When rock-salt CaO with 1 Zn for Ca in 16 formula units (stress-free) is calculated with LDA (remark: not checked against measurements), the ΔE vs. 0.937 rocksalt CaO + 0.063 wurtzite ZnO is 44.0 meV per formula unit.